| Compound | Symmetry | Theory | Remark | Top optical phonon [cm-1] | observed |
|---|---|---|---|---|---|
| TiNiSi2 | Pmmn | DFT (PBEsol) | without LO-TO splitting | 441 | - |
| YNbO4 | P2/c | MACE-MPA-0 (machine-learned potential) | without LO-TO splitting | 756 | YNbO4 (M fergusonite (monoclinic), C2/c): highest zone-centre phonon = 832 cm⁻¹ (Raman-active modes only, Raman spectroscopy) |